Simulation summary

| compound | symmetry | theory | result |
|---|---|---|---|
| CsEr6CI12 | R-3, rhombohedral | r²SCAN+rVV10 | electrons per atom (filled shells, Cs 5p) 6.0; band centre from the valence band top (filled shells, Cs 5p) -9.66 eV; electrons per atom (filled shells, Er 5d) 2.1; electrons per atom (filled shells, C 2p) 3.3; band centre from the valence band top (filled shells, C 2p) -2.55 eV; electrons per atom (filled shells, I 5p) 5.3 |
| Mo2CrGa | Ama2 | r2SCAN meta-GGA | electrons per atom (filled shells, Ga 4p) 2.4; band centre from the Fermi level (filled shells, Ga 4p) -3.40 eV |
| Sr3YCrO6 | R-3c, rhombohedral | r²SCAN+U | electrons per atom (filled shells, Y 4d) 1.3; band centre from the valence band top (filled shells, Y 4d) -2.88 eV; electrons per atom (filled shells, Cr 3d) 4.1; band centre from the valence band top (filled shells, Cr 3d) -1.96 eV; electrons per atom (filled shells, O 2p) 5.2; band centre from the valence band top (filled shells, O 2p) -2.34 eV |
| Ag2CoF4 | Pbca | r²SCAN+U | electrons per atom (filled shells, Ag 4d) 9.9; band centre from the valence band top (filled shells, Ag 4d) -1.16 eV; electrons per atom (filled shells, Co 3d) 7.1; band centre from the valence band top (filled shells, Co 3d) -2.25 eV; electrons per atom (filled shells, F 2p) 5.7; band centre from the valence band top (filled shells, F 2p) -4.16 eV |
| V12Ga3As | Pmmm | r2SCAN meta-GGA | electrons per atom (filled shells, V 3d) 4.0; band centre from the Fermi level (filled shells, V 3d) -1.50 eV; electrons per atom (filled shells, Ga 4s) 1.2; band centre from the Fermi level (filled shells, Ga 4s) -7.32 eV; electrons per atom (filled shells, Ga 4p) 2.8; band centre from the Fermi level (filled shells, Ga 4p) -2.81 eV |
| AgGa6Al3 | Cmc21, orthorhombic | r2SCAN meta-GGA | electrons per atom (filled shells, Al 3p) 2.0; band centre from the Fermi level (filled shells, Al 3p) -4.17 eV |
| C5H7I3N2 | P-1, triclinic | r²SCAN+rVV10 | electrons per atom (filled shells, C 2p) 2.6; band centre from the valence band top (filled shells, C 2p) -5.51 eV; electrons per atom (filled shells, H 1s) 0.6; band centre from the valence band top (filled shells, H 1s) -6.94 eV; electrons per atom (filled shells, N 2p) 3.6; band centre from the valence band top (filled shells, N 2p) -6.53 eV |
| La3Cu2Sn7 | Cmmm, orthorhombic | r2SCAN meta-GGA | electrons per atom (filled shells, La 5d) 2.3; band centre from the Fermi level (filled shells, La 5d) -2.59 eV; electrons per atom (filled shells, La 4f) 0.2; band centre from the Fermi level (filled shells, La 4f) -1.46 eV; electrons per atom (filled shells, Cu 3d) 9.7; band centre from the Fermi level (filled shells, Cu 3d) -3.86 eV |